Computed values

At the DFT (r2SCAN) level, MnFe3 (C2/m) (remark: doubtful: it includes the strain energy of another functional's geometry) shows a ΔEf of 0.29 eV atom⁻¹. According to PET-OMAD-S (machine-learned potential), Hf2Si2PBr (#99) has a ΔEf of -0.83 eV atom⁻¹. At the SevenNet-l3i5 (machine-learned potential) level, Co3NiGeSi3 (#6) (remark: doubtful: it relaxed to a cell whose proportions differ from the given one's by over 8%) shows a ΔEf of -0.47 eV atom⁻¹. At the PET-OMat-S (machine-learned potential) level, SnPtSe4 (P-3m1) (remark: doubtful: it includes the strain energy of another functional's geometry) shows a ΔEf of -0.35 eV atom⁻¹. At the DFT (PBEsol) level, InGaSb2 (#156) shows a ΔEf of -0.07 eV atom⁻¹. At the PW91 level, WTa3O8 (Pmmm) shows a ΔEf of -2.59 eV atom⁻¹. According to DFT (LDA), In3V2As3 (#155) (remark: doubtful: it includes the strain energy of another functional's geometry) has a ΔEf of 0.19 eV atom⁻¹. At the PET-MAD-S 1.6 (machine-learned potential) level, TiPtS2Se2 (#10) (remark: doubtful: it includes the strain energy of another functional's geometry) shows a ΔEf of -0.86 eV atom⁻¹.